wurtzite AlN (P63mc), Zn on Al's site, charge +1, spin 1, about Cs symmetry, nucleus: Al with 4 N at 1.88 to 1.89 Å, 3.74 Å from the atom with the most spin, mean of 2 alike | HSE06 (remark: the isotropic part lacks core polarization) | isotropic ²⁷Al hyperfine coupling a -4.44 MHz | axial ²⁷Al hyperfine coupling b (A∥ = a + 2b) 0.79 MHz
monoclinic ZrO2 (P21/c, No. 14), (Al_Zr–H_i) defect complex, charge +1, spin 1/2, about C1 symmetry, nucleus: Al with 6 O at 1.88 to 2.17 Å, part of the defect, 2.95 Å from the atom with the most spin | PBEsol on HSE06 geometries (remark: a lower, rearranged state exists; the isotropic part lacks core polarization) | isotropic ²⁷Al hyperfine coupling a -0.03 MHz | axial ²⁷Al hyperfine coupling b (A∥ = a + 2b) 0.42 MHz
theta-Al2O3 (C2/m), vacancy of O next to a vacancy of O, charge -1, spin 1/2, on the O site with 3 Al at a mean 1.83 Å and the O site with 3 Al at a mean 1.79 Å, about C1 symmetry, nucleus: Al with 3 O at 1.81 to 1.91 Å, 2.93 Å from the atom with the most spin | r²SCAN on HSE06 geometries (remark: the isotropic part lacks core polarization) | isotropic ²⁷Al hyperfine coupling a 31.7 MHz | axial ²⁷Al hyperfine coupling b (A∥ = a + 2b) 16.0 MHz
α-quartz SiO2 (P3221, No. 154), (Al_Si–Na_i) defect complex, charge +1, spin 1/2, about C1 symmetry, nucleus: Al with 4 O at 1.68 to 1.81 Å, part of the defect, 1.81 Å from the atom with the most spin | r²SCAN on HSE06 geometries (remark: HSE06, which gave the structure, may spread the hole too far; the isotropic part lacks core polarization) | isotropic ²⁷Al hyperfine coupling a -25.8 MHz | axial ²⁷Al hyperfine coupling b (A∥ = a + 2b) 0.39 MHz
hexagonal La2O3, (Al_La–V_O) defect complex, charge -2, spin 1, on the O site with 4 La at a mean 2.39 Å, about C1 symmetry, nucleus: Al with 3 O at 1.83 to 1.86 Å, part of the defect, 3.91 Å from the atom with the most spin | PBEsol on HSE06 geometries (remark: the ground state is unsure; probably depends on the cell's size; the isotropic part lacks core polarization) | isotropic ²⁷Al hyperfine coupling a -4.91 MHz | axial ²⁷Al hyperfine coupling b (A∥ = a + 2b) -0.19 MHz